Sn(OH)3-NHSn(OH)3(aq), dash indicates the target bond, before onset of attack by ωB97M-V/SMD//B3LYP-D4 → Sn(central)–N(leaving) Wiberg index 0.80, IAO charge on the central Sn atom 1.98 e, IAO atomic charge on the departing N atom -1.17 e, HOMO eigenvalue -10.188 eV, lowest unoccupied MO energy (orbital may be spatially diffuse) -0.367 eV